Simulation summary

GaAs: GaAs with 1 Te added and 3 As removed, in charge state −1, structure 4289bb by our DFT code (PBEsol) → E_rel (start = 0) -0.34 eV
SiHCl2NH2⋯NH2(CH3) dimer by B3LYP-D3(BJ) → Δr(X–H) of the donor 1.62 pm
GaN: GaN with 1 Mg, 2 O and 1 H added, and 1 N removed, in charge state −2, structure 00b14b by our DFT code (PBEsol) → E_rel (start = 0) -1.12 eV
CsRbIrGe (P3m1) by DFT (r2SCAN) → theoretical E_gap 0.0 eV
Si: silicon with 2 Na and 1 H added, and 1 Si removed, in charge state −1, structure cd41a6 by our DFT code (PBEsol) → E_rel (start = 0) 0.24 eV
LuBiO4(010) surface (Cmmm) by band alignment in G0W0 (on r²SCAN's bands) → ionization energy (G0W0) 8.64 eV, EA (G0W0, most stable surface) 6.86 eV
CsKMg2F6 (Fm-3m) by DFT (r2SCAN) → E_form -3.5 eV per atom
CsBaInTe3 (P2_1/m) by DFT (LDA) → atomic volume 41 A^3/atom
AuThN(01-15) surface (R-3m) by r²SCAN+rVV10 → surface energy 1.0 J/m2
diamond (C) by DFT (r2SCAN) → magnetization M 0.0 μB per atom
P- and S-doped ZnTe (N_P = 10^17.5 cm⁻³, N_S = 10^17.5 cm⁻³, T_growth = 500 °C, anion share = 0.5) by our DFT code (r²SCAN) (remark: an upper limit) → compensating charge density (log10 of the value in cm⁻³) 12
Li2PbCl6 (P312) by r²SCAN+rVV10 → E_form -1.4 eV per atom
RhPdSi2 (P2_1/m) by DFT (r2SCAN) → magnetization M 0.0 μB per atom
zinc-doped GaAs with a dopant concentration of 10^18.8 cm⁻³, annealed at 475 °C after growth at 600 °C, an anion share of 0.33 and a hydrogen partial pressure of 10^−1 bar by VASP (PBEsol with hybrid band edges) (remark: in holes, at the solubility limit) → log10 of the doping limit per cubic centimeter 19.14
CsBO2 (C2) by hybrid DFT (HSE06) → theoretical E_gap 5.2 eV
CuZn (B2) at Zn richness 1 by VASP (PBEsol) → percentage of {100} facets 19.9 %, share of the leading facets 77.2 %, spread of the work function Φ 256 meV, average surface stress f 1.32 N/m